First-principles data

SnPt3Ge2 in P6/mmm was studied in DFT (PBEsol), where its ΔEf equals -0.24 eV atom⁻¹.

Within DFT (PBEsol), SrGaAlTe4 in P4/nbm is found to have a ΔEf of -0.77 eV atom⁻¹.

ZrTaNb2N4 in P4mm was studied in DFT (PBEsol), where its ΔEf equals -1.33 eV atom⁻¹.

Within vdW-DF3-opt2, NaGaSTe in P-3m1 is found to have a ΔEf of -0.27 eV atom⁻¹.

RbPbSbBr4Cl2 in C2 was studied in PET-MAD-S 1.6 (machine-learned potential), where its ΔEf equals -1.30 eV atom⁻¹.

Within vdW-DF-C09, MgTaCu2 in Pmmm is found to have a ΔEf of 0.06 eV atom⁻¹.

Mo4InGeC2 in P-6m2 was studied in PET-MAD-S 1.6 (machine-learned potential), where its ΔEf equals -0.08 eV atom⁻¹.

Within LAK, MgBeZn4Se6 in P3m1 (remark: doubtful: it includes the strain energy of another functional's geometry) is found to have a ΔEf of -0.95 eV atom⁻¹.

ZrAuAl2 in P4/mmm was studied in LAK, where its ΔEf equals -0.54 eV atom⁻¹.

Ca2SiO4 in C2/c was studied in DFT (PBEsol), where its ΔEf equals -3.10 eV atom⁻¹. As measured, Ca2SiO4 (larnite, P21/c) has a formation enthalpy of -2306.7 kJ/mol (298.15 K).

Within DFT (PBEsol), AlAsO4 in I41md is found to have a ΔEf of -2.01 eV atom⁻¹. In experiments on AlAsO4 (P3121), the formation enthalpy is -2.4721 eV/atom (298.15 K).

Within SevenNet-l3i5 (machine-learned potential), LiIrS2 in P-3m1 is found to have a ΔEf of -0.70 eV atom⁻¹.

Within SevenNet-0+D3(BJ) (machine-learned potential), Y2AsPSe8 in C2 (remark: doubtful: it relaxed to a cell whose proportions differ from the given one's by over 8%) is found to have a ΔEf of -0.77 eV atom⁻¹.

Within r2SCAN meta-GGA, CuAgSn in P4/nmm is found to have a ΔEf of 0.16 eV atom⁻¹.

CdHg4Se3Te2 in Imm2 was studied in SOGGA, where its ΔEf equals -0.20 eV atom⁻¹.

Within r2SCAN+SOC, Sr2Zn in I4/mmm is found to have a ΔEf of -0.13 eV atom⁻¹.

CaPt4Ag in F-43m was studied in optB88-vdW, where its ΔEf equals -0.58 eV atom⁻¹.

Within rVV10, PtMnS4 in P2/m (remark: not the ground state) is found to have a ΔEf of -0.55 eV atom⁻¹.

PbHgS2 in P3m1 was studied in rev-vdW-DF2, where its ΔEf equals -0.32 eV atom⁻¹.

Ba3La3AlGa2Si3 in C2 was studied in AM05 (remark: doubtful: it includes the strain energy of another functional's geometry), where its ΔEf equals -0.49 eV atom⁻¹.

Within optB88-vdW, RaSrSe2 in R-3m is found to have a ΔEf of -2.10 eV atom⁻¹.

TiPdCu2 in Pmmn was studied in r2SCAN meta-GGA, where its ΔEf equals -0.32 eV atom⁻¹.

Zr2NTe in P63/mmc was studied in r2SCAN meta-GGA, where its ΔEf equals -1.32 eV atom⁻¹.

MoTi5C4Si2 in P3m1 was studied in SevenNet-l3i5 (machine-learned potential), where its ΔEf equals -0.78 eV atom⁻¹.